Computed values

r²SCAN gives Gd5Ni3 in I4/mcm a ΔEf of -0.19 eV/atom.
vdW-DF3-opt2 predicts that SnGeO2 in P-1 has a calculated VBM–CBM gap of 1.53 eV.
r2SCAN+rVV10 predicts that the (130) surface of Tl2MgS2 in Ibam has an E_surf of 0.37 J/m².
PBE plus HSE06's difference at one k-point, with HSE06 band edges predicts that O in a 3 µm thick Si layer doped to 3 × 10¹⁴ cm⁻³ has a first trap level above Ev of 0.838 eV and a last level's depth below the conduction band minimum of 0.317 eV.
r²SCAN gives cubic Pb2Sb2O7 a maximum local magnetic moment of 0.13 μB, a μ0M of 0.01 T, a spin polarization ratio at the Fermi energy (absolute value) of 89 % and an energy gain of the FM state over the most stable alternative spin configuration of 6 meV per magnetic atom.
r²SCAN gives GaN: GaN with 3 Be and 2 H added, and 3 Ga removed, in charge state −1, structure 491b73 a relative energy (starting structure = 0) of -1.57 eV.
r²SCAN gives Ba3Pd2Tl in P-3m1 a ΔEf of -0.42 eV/atom.
r2SCAN+rVV10 predicts that Si2N3H in Cmc21 has a mean atomic volume of 9.9 Å^3/atom.